First-principles data

crystal; case; method; remark; drop in κ_lat at T = 300 K [%]; 300 K thermal resistivity rise due to defects [m K/kW]
GaAs; Li_{i}, charge state +1, free-carrier scattering neglected, defect concentration 1 × 10²⁰ cm⁻³; HSE06 (partly with r²SCAN force constants) + T-matrix and Boltzmann transport; "the same calculation in r2SCAN missed its lab check on dopants that give free carriers; the defect's scattering is probably a little low"; 16; 4.2